Within rev-vdW-DF2, diffusion of F toward the bulk at the Al-terminated θ-CuAl2(001) surface (the most weakly bound atom of an adsorbed layer of 5.5 F atoms/nm² (4 per cell), with the others left on the surface, from its most stable site up to 2.15 Å deep to that 2.15 to 5 Å deep) (remark: not checked against measurements; not the effective barrier, as the route passes a lower minimum that would trap the atom) is found to have an ETS − EIS without zero-point energy of 1.41 eV.

inward diffusion of P at the Si-terminated C54-TiSi2(111) surface (axes a < b < c, 1.5 P atoms/nm², from its most stable site up to 2.15 Å deep to that 2.15 to 4.3 Å deep) was studied in BEEF-vdW on rescaled rev-vdW-DF2 geometries (remark: not checked against measurements; the clean surface is partly reconstructed; a host atom moved far off its site; metastable, as a structure with a displaced host atom lies over 1 eV lower; the saddle leads to a state with a displaced host atom; not the effective barrier, as the route passes a lower minimum that would trap the atom), where its ETS − EIS without zero-point energy equals 1.14 eV.